Calculated properties

| crystal | space group | case | theory | remark | result |
|---|---|---|---|---|---|
| Au2CdSiSe2Te2 | C2 | - | GGA-PBEsol | - | conduction-band effective mass 0.20 mₑ |
| CaMgGe | P6_3/mmc | - | GAM | doubtful: it relaxed to a cell whose proportions differ from the given one's by over 8% | N(E) within ~0.2 eV of E_F 0.369 states/eV per atom |
| VCu3Zn2 | P4/mmm | - | HSE06 hybrid DFT | - | computed E_g 0.00 eV |
| CsRb3K2As2 | P3m1 | -1% uniaxial strain along [0001] | r2SCAN meta-GGA | without LO-TO splitting | top zone-centre optical mode 126 cm-1 |
| MgCdSeS | Pmm2 | -1.5% biaxial strain in the (001) plane | HSE06 hybrid DFT | - | computed E_g^dir 1.906 eV; strain energy E_s 4.132 meV atom⁻¹; average in-plane stress (σ_xx + σ_yy)/2 (tensile > 0) -2.198 GPa |
| NbAg2 | P6/mmm | at a pressure of 12 GPa | PET-OMAD-S (machine-learned potential) | - | lowest optical-branch frequency at the BZ center (negative for an imaginary mode) 54.04 cm-1 |
| K4SnPbSe2Te2 | Pm | - | r²SCAN+rVV10+SOC | - | formation enthalpy -0.96 eV per atom |
| FrLi3S2 | P-3m1 | - | r2SCAN meta-GGA | - | direction-averaged hole mass m_h (harmonic mean) 2.973 mₑ |
| Ba2Sr2P2O | I4/mmm | - | SevenNet-0+D3(BJ) (machine-learned potential) | - | lowest optical-branch frequency at the BZ center (negative for an imaginary mode) 50.91 cm-1 |
| chalcopyrite copper aluminium diselenide | - | uniaxial ε_[110] = +2.25%, ε_⊥ = 0 | PET-OMat-S (machine-learned potential) | - | lowest optical-branch frequency at the BZ center (negative for an imaginary mode) 55.33 cm-1 |
| Hf2ZrTa3Mn6 | Cmmm | - | PBEsol+DMFT | - | computed E_g 0.00 eV |
| AlBAs2 | P-4m2 | +1% biaxial strain in the (001) plane, other dimensions held | AM05 | - | strain energy E_s 2.270 meV atom⁻¹; average in-plane stress (σ_xx + σ_yy)/2 (tensile > 0) 1.980 GPa |